First-principles data

Calculations on SrRuF₆ (strontium ruthenium fluoride) (No. 2) with r²SCAN yield a formation enthalpy of -2.87 eV/atom.